Relaxed structures from a DFT study of a free-standing (001) film of 6 cation layers cut from β (C2/m) Ga2O3; indexed on a 12.2 × 3.0 × 5.8 Å cell, 2×1 cell, with 4 HF taken up on each face per 37 Å² cell

They can include metastable forms, forms that only their symmetry keeps from distorting, and reference structures, such as a clean host or a free molecule. Many lattices were held, and may come from another functional. Learned potentials proposed many of the starting structures, and made any amorphous part.

A film (8 F, 24 Ga, 8 H and 36 O atoms), relaxed in r2SCAN+rVV10:
76
Lattice="6.0842 0 0 1.521 6.1232 0 0 0 35.7" pbc="T T F"
H 6.559 5.401 7.012
O 7.309 5.993 7.134
H 2.396 5.386 7.598
H 5.469 0.591 7.713
F 3.235 4.94 7.947
F 4.585 1.483 8.912
F 1.39 1.579 8.933
H 3.071 3.964 9.186
O 3.049 3.606 10.111
F 6.073 3.727 10.078
Ga 1.52 0.798 10.495
Ga 4.566 0.795 10.544
O 1.52 5.898 10.77
O 4.562 5.92 10.773
Ga 1.54 4.023 11.202
Ga 4.54 4.043 11.215
O 1.505 2.123 11.866
O 4.578 2.13 11.871
O 3.04 4.188 12.606
O 6.079 4.198 12.566
Ga 3.036 2.289 13.263
Ga 6.082 2.287 13.251
O 3.038 0.382 13.588
O 6.077 0.379 13.593
Ga 3.036 5.522 13.908
Ga 6.079 5.511 13.896
O 1.513 2.656 14.423
O 4.562 2.657 14.423
O 3.036 5.03 15.673
O 6.077 5.029 15.666
Ga 1.513 2.181 16.196
Ga 4.557 2.181 16.195
O 3.035 1.182 16.483
O 6.077 1.18 16.489
Ga 1.513 5.397 16.828
Ga 4.557 5.398 16.828
O 1.512 3.506 17.513
O 4.556 3.506 17.516
O 3.035 5.563 18.222
O 6.074 5.564 18.221
Ga 3.034 3.673 18.91
Ga 6.073 3.672 18.909
O 3.032 1.767 19.246
O 6.074 1.765 19.251
Ga 1.512 0.767 19.537
Ga 4.552 0.767 19.539
O 1.51 4.042 20.062
O 4.554 4.04 20.071
O 1.515 0.289 21.308
O 4.55 0.29 21.311
Ga 1.509 3.553 21.827
Ga 4.552 3.561 21.844
O 3.032 2.57 22.142
O 6.073 2.565 22.145
Ga 3.033 0.66 22.48
Ga 6.075 0.656 22.467
O 1.509 4.884 23.132
O 4.553 4.878 23.171
O 1.526 0.827 23.852
O 4.539 0.822 23.869
Ga 3.013 5.046 24.532
Ga 6.096 5.042 24.537
O 3.038 3.169 24.961
O 6.067 3.165 24.951
Ga 4.555 2.149 25.212
Ga 1.509 2.167 25.18
O 1.513 5.444 25.624
F 4.555 5.375 25.654
H 1.584 5.252 26.607
F 1.487 1.394 26.767
F 4.522 1.507 26.851
F 1.844 4.822 28.043
H 2.254 2.061 28.221
H 2.295 3.949 28.322
H 3.693 2.523 28.361
O 2.803 2.717 28.688
